Computed values

Q: What does DFT-r2SCAN give for L21 ScNi2Al?
A: The Ni–Al nearest-neighbor distance is 2.60 Å and the Sc–Ni nearest-neighbor distance is 2.60 Å.

Q: What does r²SCAN+U give for CsIn2NpCl6 (R3)?
A: The Np–Cl nearest-neighbor distance is 2.73 Å, the In–Cl nearest-neighbor distance is 3.00 Å and the Cs–Cl nearest-neighbor distance is 3.40 Å.

Task: estimate the r²SCAN+rVV10 result for ordered Ba0.8Ca0.2Te (R-3m).
Answer: Ca–Te nearest-neighbor distance 3.28 Å and Ba–Te nearest-neighbor distance 3.49 Å

Task: estimate the DFT-r2SCAN result for PtAg5Zn6 (Immm).
Answer: Pt–Zn nearest-neighbor distance 2.61 Å and Ag–Zn nearest-neighbor distance 2.68 Å

Task: estimate the r²SCAN+rVV10 result for C26H36Al2Cl6N2 (P-1).
Answer: H–C nearest-neighbor distance 1.08 Å, N–C nearest-neighbor distance 1.29 Å, distance between nearest carbon atoms 1.38 Å, N–Al nearest-neighbor distance 1.99 Å and Al–Cl nearest-neighbor distance 2.11 Å

Task: estimate the r²SCAN+rVV10 result for Ra6S5 (C2/m).
Answer: Ra–S nearest-neighbor distance 3.28 Å

Task: estimate the DFT-r2SCAN result for FePt5Cu2 (I4/mmm).
Answer: Pt–Cu nearest-neighbor distance 2.64 Å, Fe–Pt nearest-neighbor distance 2.72 Å and distance between nearest platinum atoms 2.72 Å

Q: What does DFT-r2SCAN give for La2TmCuS5 (Cmc21)?
A: The Cu–S nearest-neighbor distance is 2.27 Å, the Tm–S nearest-neighbor distance is 2.64 Å and the La–S nearest-neighbor distance is 2.91 Å.

Task: estimate the DFT-r2SCAN result for LaPtAs (P63/mmc).
Answer: Pt–As nearest-neighbor distance 2.52 Å and La–Pt nearest-neighbor distance 3.25 Å

Q: What does DFT-r2SCAN give for Au6ZnGa (P-1)?
A: The Au–Ga nearest-neighbor distance is 2.58 Å and the Au–Zn nearest-neighbor distance is 2.60 Å.

Q: What does DFT-r2SCAN give for Sc5In3 (P63/mcm)?
A: The Sc–In nearest-neighbor distance is 2.97 Å.

Q: What does r²SCAN+rVV10 give for BaTcO4Br (C2/m)?
A: The Tc–O nearest-neighbor distance is 1.70 Å, the Ba–O nearest-neighbor distance is 2.70 Å and the Ba–Br nearest-neighbor distance is 3.16 Å.

Task: estimate the DFT-r2SCAN result for Ba3Zn4Al2 (C2/m).
Answer: Zn–Al nearest-neighbor distance 2.56 Å and Ba–Zn nearest-neighbor distance 3.42 Å

Q: What does DFT-r2SCAN give for HfZrSb (I4/mmm)?
A: The Hf–Sb nearest-neighbor distance is 2.89 Å and the distance between nearest zirconium atoms is 2.92 Å.

Q: What does DFT-r2SCAN give for K2SrCr3H12 (R-3m)?
A: The Cr–H nearest-neighbor distance is 1.72 Å, the Sr–H nearest-neighbor distance is 2.42 Å and the K–H nearest-neighbor distance is 2.61 Å.

Q: What does DFT-r2SCAN give for CuZnAuO4 (Imma)?
A: The Cu–O nearest-neighbor distance is 1.84 Å, the Zn–O nearest-neighbor distance is 1.94 Å and the Au–O nearest-neighbor distance is 1.99 Å.

Task: estimate the DFT-r2SCAN result for La2Pd2Au (Cmmm).
Answer: distance between nearest palladium atoms 2.76 Å, Pd–Au nearest-neighbor distance 2.83 Å and La–Pd nearest-neighbor distance 2.98 Å

Q: What does DFT-r2SCAN give for CaCu3Al2 (Cmmm)?
A: The distance between nearest copper atoms is 2.52 Å, the Cu–Al nearest-neighbor distance is 2.55 Å and the Ca–Cu nearest-neighbor distance is 2.99 Å.

Q: What does r²SCAN+U give for Na2AgNiF6 (P21/c)?
A: The Ni–F nearest-neighbor distance is 1.96 Å, the Ag–F nearest-neighbor distance is 2.09 Å and the Na–F nearest-neighbor distance is 2.23 Å.

Q: What does DFT-r2SCAN give for Ta4Nb5Rh (P4/mmm)?
A: The Nb–Rh nearest-neighbor distance is 2.79 Å and the Ta–Nb nearest-neighbor distance is 2.83 Å.

Task: estimate the r²SCAN+rVV10 result for Sr3O2Cl2 (C2/m).
Answer: Sr–O nearest-neighbor distance 2.36 Å and Sr–Cl nearest-neighbor distance 2.98 Å

Task: estimate the DFT-r2SCAN result for Sc2NiIrIn4 (Amm2).
Answer: Ni–In nearest-neighbor distance 2.64 Å, Ir–In nearest-neighbor distance 2.72 Å, Sc–Ni nearest-neighbor distance 2.81 Å and Sc–Ir nearest-neighbor distance 2.90 Å

Task: estimate the DFT-r2SCAN result for YCrAl11 (C2/m).
Answer: distance between nearest aluminum atoms 2.60 Å, Cr–Al nearest-neighbor distance 2.60 Å and Y–Al nearest-neighbor distance 3.23 Å

Task: estimate the DFT-r2SCAN result for Rb7NaSi8 (Pa-3).
Answer: distance between nearest silicon atoms 2.39 Å, Na–Si nearest-neighbor distance 2.93 Å and Rb–Si nearest-neighbor distance 3.51 Å

Task: estimate the DFT-r2SCAN result for Ti6As2O (C2/m).
Answer: Ti–O nearest-neighbor distance 2.11 Å and Ti–As nearest-neighbor distance 2.55 Å

Task: estimate the DFT-r2SCAN result for RbCuCl2F (I4/mcm).
Answer: Cu–F nearest-neighbor distance 1.94 Å, Cu–Cl nearest-neighbor distance 2.24 Å and Rb–Cl nearest-neighbor distance 3.30 Å

Q: What does DFT-r2SCAN give for Sc3Pt3Al8 (C2/m)?
A: The Pt–Al nearest-neighbor distance is 2.48 Å and the Sc–Al nearest-neighbor distance is 2.93 Å.

Task: estimate the DFT-r2SCAN result for La2Ni2ZnGa3 (Cmmm).
Answer: Ni–Ga nearest-neighbor distance 2.42 Å, Ni–Zn nearest-neighbor distance 2.46 Å and La–Ga nearest-neighbor distance 3.23 Å

Q: What does DFT-r2SCAN give for Cs2Cu3HgF12 (C2/m)?
A: The Cu–F nearest-neighbor distance is 1.87 Å, the Hg–F nearest-neighbor distance is 2.30 Å and the Cs–F nearest-neighbor distance is 2.99 Å.

Q: What does r²SCAN+U give for Sr4Ti3TaO12 (Im-3m)?
A: The Ta–O nearest-neighbor distance is 1.97 Å, the Ti–O nearest-neighbor distance is 1.97 Å and the Sr–O nearest-neighbor distance is 2.79 Å.

Q: What does r²SCAN+rVV10 give for LiBa2AgP2 (P-6m2)?
A: The Ag–P nearest-neighbor distance is 2.59 Å, the Li–P nearest-neighbor distance is 2.59 Å and the Li–Ba nearest-neighbor distance is 3.39 Å.

Task: estimate the DFT-r2SCAN result for Ca3CuAg (P21/m).
Answer: distance between nearest copper atoms 2.44 Å, Ca–Cu nearest-neighbor distance 2.98 Å and Ca–Ag nearest-neighbor distance 3.11 Å